Simulation summary

(110) face of bare tantalum, ordered monolayer of the carboxylic acid C12H22O2 (R-COOH → RCOO* + ½ H2, R = undec-10-enyl), 3.72 molecules per nm², 2 per cell / rev-vdW-DF2 (remark: this kind of calculation missed its lab check; such changes were mostly too negative; a carboxylate has bent over, and binds through its carbon too) / ΔWF upon coating -1.12 eV
bare monoclinic ZrO2(001) substrate, ordered monolayer of the phosphonic acid C8H19O3P (R-PO(OH)2 → RPO3H* + H*, R = octyl, H* on a surface anion), 3.73 molecules per nm², 1 per cell / optB88-vdW on rev-vdW-DF2 geometries (remark: this kind of calculation missed its lab check; such changes were mostly too negative; the surface may rebuild to a lower form) / work function shift relative to the uncoated surface, from the vacuum potential step in the absence of band bending -1.14 eV
rutile TiO2, clean (110) surface, ordered monolayer of the thiol C7H8S (R-SH → RS* + H*, R = benzyl, H* on a surface anion), 3.49 molecules per nm², 2 per cell / optB88-vdW on rev-vdW-DF2 geometries (remark: this kind of calculation missed its lab check; sensitive to the slab's thickness; such changes were mostly too negative; protons moved, so the layer isn't quite the equation's product) / work function shift relative to the uncoated surface, from the vacuum potential step in the absence of band bending -1.22 eV
bare WC(0001), ending in W, ordered monolayer of the amine C12H27N (R-NH2 → RNH2*, R = dodecyl), 3.9 molecules per nm², 2 per cell / BEEF-vdW on rev-vdW-DF2 geometries (remark: this kind of calculation missed its lab check; such changes were mostly too negative) / ΔWF upon coating -2.54 eV
(111) face of bare gold, ordered monolayer of the phosphonic acid C10H6F17O3P (R-PO(OH)2 → RPO3* + H2, R = 1H,1H,2H,2H-perfluorodecyl), 2.75 molecules per nm², 1 per cell / r²SCAN+rVV10 on rev-vdW-DF2 geometries (remark: this kind of calculation missed its lab check; such changes were mostly too negative; without the herringbone reconstruction) / ΔWF upon coating 2.03 eV
4H-SiC(0001), with one OH on each top Si atom, ordered monolayer of the silanetriol C12H25F3O3Si (O-H* + R-Si(OH)3 → O-Si(OH)2R* + H2O, R = 12,12,12-trifluorododecyl), 4.88 molecules per nm², 2 per cell / rev-vdW-DF2 (remark: this kind of calculation missed its lab check; on the hexagonally stacked one of this polytype's two terraces; such changes were mostly too negative; the silanes aren't cross-linked; the uncoated slab has two close forms, which differ in work function) / work function shift relative to the uncoated surface, from the vacuum potential step in the absence of band bending 2.65 eV
bare Al(111), ordered monolayer of the thiol C4H10S (R-SH → RS* + ½ H2, R = butyl), 4.15 molecules per nm², 2 per cell / BEEF-vdW on rev-vdW-DF2 geometries (remark: this kind of calculation missed its lab check; such changes were mostly too negative; a thicker slab binds a little more weakly) / ΔWF upon coating -0.77 eV
Si(111), with one OH on each top Si atom, ordered monolayer of the aminosilane C14H16F17NSi (O-H* + R-SiMe2(NMe2) → O-SiMe2R* + HNMe2, R = 1H,1H,2H,2H-perfluorodecyl), 2.23 molecules per nm², 2 per cell / r²SCAN+rVV10 on rev-vdW-DF2 geometries (remark: this kind of calculation missed its lab check; such changes were mostly too negative) / work function shift relative to the uncoated surface, from the vacuum potential step in the absence of band bending 0.53 eV
(111) face of bare rhodium, ordered monolayer of the phosphonic acid C10H6F17O3P (R-PO(OH)2 → RPO3H* + ½ H2, R = 1H,1H,2H,2H-perfluorodecyl), 3.22 molecules per nm², 2 per cell / rev-vdW-DF2 (remark: this kind of calculation missed its lab check; such changes were mostly too negative) / ΔWF upon coating -0.67 eV
bare hex-La2O3(0001), ordered monolayer of the sulfonic acid C4H10O3S (R-SO3H → RSO3* + H*, R = butyl, H* on a surface anion), 4.99 molecules per nm², 2 per cell / BEEF-vdW on rev-vdW-DF2 geometries (remark: this kind of calculation missed its lab check; such changes were mostly too negative; includes a rearrangement of the surface) / work function shift relative to the uncoated surface, from the vacuum potential step in the absence of band bending -0.64 eV
(10-10) face of bare ruthenium, ordered monolayer of the amine C4H11N (R-NH2 → RNH2*, R = butyl), 3.49 molecules per nm², 2 per cell / optB88-vdW on rev-vdW-DF2 geometries (remark: this kind of calculation missed its lab check; such changes were mostly too negative; noisy by about 0.05 eV) / ΔWF upon coating -2.62 eV
bare wurtzite ZnO(10-10), ordered monolayer of the carboxylic acid C9H18O2 (R-COOH → RCOO* + H*, R = octyl, H* on a surface anion), 2.98 molecules per nm², 1 per cell / r²SCAN+rVV10 on rev-vdW-DF2 geometries (remark: this kind of calculation missed its lab check; such changes were mostly too negative) / work function shift relative to the uncoated surface, from the vacuum potential step in the absence of band bending -0.73 eV